Simulation summary

We ran r2SCAN on Ti₄CuZnC₂ (P-6m2, No. 187) and found that its density is 5.38 g/cm³. We ran r2SCAN+rVV10 on CdBi₂ (I4/mmm, No. 139) (remark: elastically unstable) and found that its density is 9.41 g/cm³.